| Compound | Space group | System | Theory | Remark | Result |
|---|---|---|---|---|---|
| ZrNbSe3Te | Pm | +1.5% biaxial strain in the (001) plane | HSE | - | N(E) within ~0.4 eV of EF 0.439 states/eV per atom |
| Hf3TaSe8 | P-3m1 | - | r2SCAN+rVV10 | - | N(E) within ~0.4 eV of EF 0.233 states/eV per atom |
| intermetallic Nb2V2Pt | Pm | Pm order with 55% unlike pairs | AM05 | - | N(E) within ~0.4 eV of EF 1.162 states/eV per atom |
| lanthanum zinc oxide (LaZn3O4) | Pm-3n | - | HSE12s | - | N(E) within ~0.4 eV of EF 0.156 states/eV per atom |
| Sb3InTe6 | R-3m | R-3m order with 17% unlike pairs | r2SCAN+D3(BJ) | - | N(E) within ~0.4 eV of EF 0.156 states/eV per atom; energy difference ΔE with respect to the R3m ordered configuration 1.362 meV per atom |
| zirconium titanium cobalt silicide (Zr2TiCo2Si3) | Cmc21 | - | optPBE-vdW | - | N(E) within ~0.4 eV of EF 0.797 states/eV per atom |
| SrCuO6I | P-31c | - | DFT-LDA | doubtful: the average over energy may be far from the value at the Fermi level itself, and can even change the other way | N(E) within ~0.4 eV of EF 0.560 states/eV per atom |
| AsO2 | Pmna | at 6 GPa | vdW-DF-C09 | - | N(E) within ~0.4 eV of EF 0.040 states/eV per atom |
| Ti2Nb4Mo8AlAg | C2/m | - | GGA-PBEsol | - | N(E) within ~0.4 eV of EF 0.973 states/eV per atom |
| barium oxide (BaO6) | C2/c | - | SOGGA | - | N(E) within ~0.4 eV of EF 0.709 states/eV per atom |
| iron vanadium oxide (Fe2V2O7) | C2/c | - | GGA-PBEsol | - | N(E) within ~0.4 eV of EF 0.460 states/eV per atom; degree of spin polarisation around EF -97.71 %; max. atomic spin moment ms 3.323 μ_B |
| barium cobalt nickel oxide (BaCoNi3O8) | R-3m | - | GGA-PBEsol | - | N(E) within ~0.4 eV of EF 0.593 states/eV per atom; degree of spin polarisation around EF 33.12 %; Hill shear modulus 36.28 GPa; Young's modulus (Voigt–Reuss–Hill average) 96.77 GPa; elastic constant C11 222.4 GPa; elastic constant C12 95.91 GPa |
| ordered SnSi2.5Ge1.5C2 | R3m | at 1 GPa | r²SCAN | - | N(E) within ~0.4 eV of EF 0.168 states/eV per atom |
| Cr3S4 | R-3 | at 4 GPa | DFT-LDA | - | N(E) within ~0.4 eV of EF 0.652 states/eV per atom |
| chromium niobium nitride (CrNbN2) | Cm | - | GGA-PBEsol | - | N(E) within ~0.4 eV of EF 0.315 states/eV per atom; max. atomic spin moment ms 2.248 μ_B |
| intermetallic Ti10PdPt | C2/m | - | vdW-DF2 | - | N(E) within ~0.4 eV of EF 1.585 states/eV per atom |